| Formula | Symmetry | Case | Method | Remark | Result |
|---|---|---|---|---|---|
| MgRuO4F | C2/m | - | PBEsol+DMFT | - | maximum long-time d-shell magnetic moment in the paramagnetic phase 0.476 Bohr magnetons; max. instantaneous d moment 1.707 Bohr magnetons; mass enhancement factor 1.340 |
| FeMn4 | I4/m | at 4 GPa | PBEsol+DMFT | - | maximum long-time d-shell magnetic moment in the paramagnetic phase 0.627 Bohr magnetons; max. instantaneous d moment 2.122 Bohr magnetons; mass enhancement factor 1.786 |
| Mg3Ir2RhAl3 | P-62m, #189 | - | PBEsol+DMFT | - | maximum long-time d-shell magnetic moment in the paramagnetic phase 0.023 Bohr magnetons; max. instantaneous d moment 1.062 Bohr magnetons; mass enhancement factor 1.010 |
| LaPdMnGe2 | I-4m2, #119 | - | PBEsol+DMFT | - | maximum long-time d-shell magnetic moment in the paramagnetic phase 3.511 Bohr magnetons; max. instantaneous d moment 3.665 Bohr magnetons |
| Sc2MnAuC | P4/mmm, #123 | external pressure of 4 GPa | PBEsol+DMFT | not the ground state | maximum long-time d-shell magnetic moment in the paramagnetic phase 2.543 Bohr magnetons; max. instantaneous d moment 2.965 Bohr magnetons |
| Nb3MoCo2 | Fmm2 | - | PBEsol+DMFT | - | maximum long-time d-shell magnetic moment in the paramagnetic phase 0.144 Bohr magnetons; max. instantaneous d moment 1.800 Bohr magnetons; mass enhancement factor 1.182 |
| MnCo | Pmma, #51 | - | PBEsol+DMFT | - | maximum long-time d-shell magnetic moment in the paramagnetic phase 0.433 Bohr magnetons; max. instantaneous d moment 2.107 Bohr magnetons; mass enhancement factor 1.561 |
| PdFeOTe | P4/nmm, #129 | external pressure of 4.5 GPa | PBEsol+DMFT | - | maximum long-time d-shell magnetic moment in the paramagnetic phase 2.950 Bohr magnetons; max. instantaneous d moment 3.121 Bohr magnetons |
| La2Co2I | P-6m2 | - | PBEsol+DMFT | - | maximum long-time d-shell magnetic moment in the paramagnetic phase 0.332 Bohr magnetons; max. instantaneous d moment 1.489 Bohr magnetons; mass enhancement factor 1.385 |
| MnCr2Se4 | P-1, #2 | -2% (001) biaxial strain | PBEsol+DMFT | - | maximum long-time d-shell magnetic moment in the paramagnetic phase 4.532 Bohr magnetons; max. instantaneous d moment 4.589 Bohr magnetons |
| InMnVCl6 | P312, #149 | - | PBEsol+DMFT | - | maximum long-time d-shell magnetic moment in the paramagnetic phase 4.838 Bohr magnetons; max. instantaneous d moment 4.854 Bohr magnetons |
| V3W5 | Im-3m, #229 | - | PBEsol+DMFT | - | maximum long-time d-shell magnetic moment in the paramagnetic phase 0.080 Bohr magnetons; max. instantaneous d moment 1.780 Bohr magnetons; mass enhancement factor 1.091 |
| NbMo3Se8 | P-6m2, #187 | - | PBEsol+DMFT | - | maximum long-time d-shell magnetic moment in the paramagnetic phase 0.239 Bohr magnetons; max. instantaneous d moment 1.761 Bohr magnetons; mass enhancement factor 1.145 |
| Sc2RuIn | P4/mmm, #123 | - | PBEsol+DMFT | - | maximum long-time d-shell magnetic moment in the paramagnetic phase 0.011 Bohr magnetons; max. instantaneous d moment 1.453 Bohr magnetons; mass enhancement factor 1.030 |
| PdSnS2 | R-3m | on the lattice of PdSnSe2 | PBEsol+DMFT | - | maximum long-time d-shell magnetic moment in the paramagnetic phase 0.208 Bohr magnetons; max. instantaneous d moment 0.919 Bohr magnetons; mass enhancement factor 1.244 |
| Mg2VO3 | C2/m, #12 | - | PBEsol+DMFT | - | maximum long-time d-shell magnetic moment in the paramagnetic phase 2.870 Bohr magnetons; max. instantaneous d moment 2.954 Bohr magnetons |